Computed values

## PbHgTe<sub>2</sub> [P4/mmm, No. 123]
MACE-MPA-0 (machine-learned potential) results
volume: 33.1 Å³/atom